Simulation summary

- NiSi2 (nickel disilicide) (space group C2/m, No. 12), using the PtSi2 cell parameters: PBEsol theoretical energy gap 0.00 eV
- titanium carbide (Ti6C) (space group P-31m, No. 162): r2SCAN+SOC theoretical energy gap 0.00 eV